Simulation summary

r²SCAN run on Sn2NiPd (space group No. 123) finished: computed band gap = 0.00 eV